With vdW-DF3-opt2, we obtain for MoB-type tungsten monoboride a formation energy of -0.4 eV/atom. Experiment gives WB (I41/amd) a formation enthalpy of -63 kJ/mol (α, tetragonal Bg α-MoB-type, 298 K). With AM05, we obtain for fluorite europium difluoride a spin moment of Eu of 6.71 μB.